Calculated properties

Task: estimate the r2SCAN+rVV10 result for LaBr (No. 187).
Answer: magnetization M 0.00 μ_B/atom

Task: estimate the r²SCAN result for Sr2Mg3Ga5 (No. 21).
Answer: magnetization M 0.00 μ_B/atom

Task: estimate the r²SCAN result for Rb2SrSb2O7 (No. 139).
Answer: magnetization M 0.00 μ_B/atom

Q: What does r²SCAN give for Ho2VO4(PO4) (I-4m2) (remark: 4f moments left out)?
A: The magnetization M is 0.00 μ_B/atom.

Q: What does optB86b-vdW give for PtBr2F (Immm)?
A: The magnetization M is 0.00 μ_B/atom.

Task: estimate the r2SCAN+rVV10 result for AgGe2P3 (No. 9).
Answer: magnetization M 0.00 μ_B/atom

Task: estimate the r2SCAN+rVV10 result for CaRh2Si2 (No. 139).
Answer: magnetization M 0.00 μ_B/atom

Task: estimate the r²SCAN result for Ti2Sb (No. 139).
Answer: magnetization M 0.00 μ_B/atom

Task: estimate the PBEsol result for Sr6CaH12Br2 (No. 174).
Answer: magnetization M 0.00 μ_B/atom

Q: What does r²SCAN give for NaAs3F10 (No. 173)?
A: The magnetization M is 0.00 μ_B/atom.

Task: estimate the r2SCAN+rVV10 result for KScSeS (P2/m).
Answer: magnetization M 0.00 μ_B/atom

Q: What does HSE06 give for K2SnAs2O6 (No. 166)?
A: The magnetization M is 0.00 μ_B/atom.